First-principles data

Crystal  System  Functional  Remark  Arrhenius activation energy of the reaction from the adsorbed state (250 °C) [eV]  Log10 of the rate constant of the reaction from the adsorbed state in s⁻¹ (250 °C)  Log10 of the reaction probability per collision (250 °C)
amorphous SiO2 with 4.1 OH per nm²  reaction O-H* + HfCp(NMe2)3 → O-Hf(C5H5)(NMe2)2* + HNMe2 (HfCp(NMe2)3 = (cyclopentadienyl)tris(dimethylamido)hafnium) at a full inhibitor layer of methanesulfonic acid (bound by MeSO3H + OH* → CH3SO3* + H2O; 3.4 per nm²), less one molecule per cell,, 1.45 nm² cell, gas at 10 Pa  transition-state theory on HSE06-D3(BJ)//r²SCAN+rVV10  not checked against measurements; an unconfirmed saddle; one patch of a glass that a learned potential made; the slab has a lower form; with estimated vibrations  0.71  2.5  -9.3